DFT results

Task: estimate the r²SCAN with HSE06 band edges result for Be on B's site in Al7BN8 [Cm] (remark: further charges may be stable).
Answer: number of unpaired spins in charge state 0 1 and number of unpaired spins in charge state -1 0.00

Task: estimate the r²SCAN with HSE06 band edges result for Zr on Lu's site in fergusonite LuNbO4 [C2/c] (remark: further charges may be stable).
Answer: number of unpaired spins in charge state +1 0.00 and number of unpaired spins in charge state 0 1

Q: What does r²SCAN with HSE06 band edges give for La replacing Bi (LaBi) in Bi2P4O13 [C2/c, no. 15] (remark: further charges may be stable)?
A: The number of unpaired spins in charge state +1 is 1 and the number of unpaired spins in charge state 0 is 0.00.

Task: estimate the r²SCAN+rVV10 with HSE06 band edges result for a H monovacancy (VH) in C6H7N3O3 [P212121, no. 19] (site 4a at 0.05 0.38 0.37).
Answer: number of unpaired spins in charge state +1 0.00, number of unpaired spins in charge state 0 1 and number of unpaired spins in charge state -1 0.00

Q: What does r²SCAN with HSE06 band edges give for La on Ba's site in Ba2Ti4O9F2 [C2/m] (remark: further charges may be stable)?
A: The number of unpaired spins in charge state +1 is 0.00 and the number of unpaired spins in charge state 0 is 1.

Q: What does r²SCAN with HSE06 band edges give for interstitial Zn in Mg3ZnO4 [Cmmm] (remark: further charges may be stable)?
A: The number of unpaired spins in charge state +2 is 0.00 and the number of unpaired spins in charge state +1 is 1.

Task: estimate the r²SCAN with HSE06 band edges result for F replacing S (FS) in B2CS [I-42d, no. 122].
Answer: number of unpaired spins in charge state +1 0.00 and number of unpaired spins in charge state 0 1

Q: What does r²SCAN with HSE06 band edges give for N replacing Si (NSi) in beta-triboron silicide (site 8i at 0.23 0.25 0.56) (remark: further charges may be stable)?
A: The number of unpaired spins in charge state 0 is 1 and the number of unpaired spins in charge state -1 is 0.00.

Q: What does r²SCAN with HSE06 band edges give for Mn replacing Li (MnLi) in lithium tantalum niobium oxide Li2TaNbO6 [R3, no. 146] (site 3a at 0 0 0) (remark: further charges may be stable)?
A: The number of unpaired spins in charge state +4 is 2, the number of unpaired spins in charge state +3 is 3, the number of unpaired spins in charge state +2 is 4 and the number of unpaired spins in charge state +1 is 5.

Task: estimate the r²SCAN with HSE06 band edges result for a Si monovacancy (VSi) in SrSnSi3O9 [P-6c2, no. 188].
Answer: number of unpaired spins in charge state +2 0.00, number of unpaired spins in charge state +1 1, number of unpaired spins in charge state 0 0.00, number of unpaired spins in charge state -1 1, number of unpaired spins in charge state -2 0.00 and number of unpaired spins in charge state -3 1

Task: estimate the r²SCAN with HSE06 band edges result for Nb replacing Ti (NbTi) in sodium copper titanium sulfide NaCuTiS3 [Pnma, no. 62].
Answer: number of unpaired spins in charge state +1 0.00 and number of unpaired spins in charge state 0 1

Task: estimate the r²SCAN with HSE06 band edges result for Li on Zn's site in NaZnPO4 [P21/c] (remark: further charges may be stable).
Answer: number of unpaired spins in charge state 0 1 and number of unpaired spins in charge state -1 0.00